DFT-r2SCAN run on HfZr2Ni9 (space group P4/mmm) finished: volume per atom = 12.8 Å3/atom
DFT-r2SCAN run on tetragonal Cu2 La5 Pd1 (space group I4/mcm, No. 140) finished: volume per atom = 27.7 Å3/atom
r2SCAN+U+rVV10 run on Mn2GeCl6 (space group C2/m) finished: volume per atom = 24.2 Å3/atom
DFT-r2SCAN run on hexagonal Al2 Rh3 Y1 (space group P6/mmm, No. 191) finished: volume per atom = 16.7 Å3/atom